Computed values

tetragonal InGeSbO6 (space group P42nm), (110) facet, outermost layer 2 O, subsurface O, from the bulk band edges
functional: r²SCAN
IP: 8.03 eV

kesterite Ag2ZnSnTe4, (001) facet, outermost layer a half layer of AgZn, subsurface 2 Te, from the bulk band edges
functional: r2SCAN+rVV10
CBM depth below vacuum: 4.57 eV

monoclinic BaMn(PO4)F2 (space group P21/c), (001) facet, outermost layer O, subsurface O (out of BaPO), F, BaP (out of BaPO) and O
functional: r2SCAN+U
local magnetic moment of the topmost Mn atoms: 3.28 μ_B

ZrGeO4 (space group I41/a), Sb on Ge's site
functional: r2SCAN with HSE06 band edges
remark: further charges may be stable
zero-phonon transition energy for hole capture by the q = -1 defect: 4.10 eV
Franck–Condon shift for hole capture at charge -1: 1.04 eV
average phonon energy ⟨ħω⟩ for hole trapping at a defect of charge -1: 77 meV
lower limit on the Huang–Rhys factor for hole capture by a center of charge -1: 13.4
classical nonradiative hole-trapping barrier (defect charge -1 before capture): 2.26 eV
PL band maximum ħω_max for radiative capture of a VBM hole in charge state -1: 3.06 eV

cubic barium indium niobate (Ba2InNbO6) (space group Fm-3m), Nb_In center
functional: HSE
transition level ε(+1/+2) measured from the VBM: 3.91 eV
transition level ε(+1/+2) measured down from the CBM: 1.21 eV
transition level ε(0/+1) measured from the VBM: 4.11 eV
transition level ε(0/+1) measured down from the CBM: 1.01 eV
transition level ε(-1/0) measured from the VBM: 4.17 eV
transition level ε(-1/0) measured down from the CBM: 0.95 eV

Ca2VO4Cl (space group Pbcm), S on Cl's site
functional: r2SCAN with HSE06 band edges
transition level ε(+2/+3) measured from the VBM: 0.71 eV
transition level ε(+2/+3) measured down from the CBM: 4.22 eV
transition level ε(+1/+2) measured from the VBM: 1.06 eV
transition level ε(+1/+2) measured down from the CBM: 3.87 eV
transition level ε(0/+1) measured from the VBM: 1.75 eV
transition level ε(0/+1) measured down from the CBM: 3.19 eV

orthorhombic CuTeSe (space group Pnma)
functional: r2SCAN+rVV10
Fermi-level DOS including spin-orbit effects: 0.40 per eV per atom

orthorhombic TlCuThSe3 (space group Cmcm), V_Se center, 8f (0, 0.37, 0.57), growth conditions giving the lowest defect formation energy
functional: r2SCAN+rVV10 with HSE06 band edges
remark: further charges may be stable
defect formation energy ΔHD,q (q = +2, EF = EV): 0.84 eV
defect formation energy ΔHD,q (q = +1, EF = EV): 1.80 eV
defect formation energy ΔHD,q (q = 0, EF = EV): 2.98 eV
defect formation energy ΔHD,q (q = -1, EF = EV): 5.08 eV
defect formation energy ΔHD,q (q = -2, EF = EV): 7.06 eV
defect formation energy ΔHD,q (q = -3, EF = EV): 9.45 eV

monoclinic tantalum oxynitride (TaON) (space group C2/m), (100) facet, outermost layer N, subsurface Ta
functional: r²SCAN
specific surface energy: 1.15 J m-2

rhombohedral LaAlO3 (space group R-3c), Al on La's site
functional: r2SCAN with HSE06 band edges
number of unpaired spins in charge state +2: 0.00
number of unpaired spins in charge state +1: 1
number of unpaired spins in charge state 0: 0.00
number of unpaired spins in charge state -1: 1
number of unpaired spins in charge state -2: 0.00

skutterudite Co2Ge3S3, V_S center, 18f (0.05, 0.45, 0.1), growth conditions giving the lowest defect formation energy
functional: r2SCAN with HSE06 band edges
remark: further charges may be stable
formation energy for EF in the middle of the band gap: 2.36 eV

tetragonal Mg4In2N (space group I41/amd), (103) facet, outermost layer Mg (out of Mg2In), subsurface MgIn (out of Mg2In) and Mg2InN
functional: r²SCAN
specific surface energy: 0.96 J m-2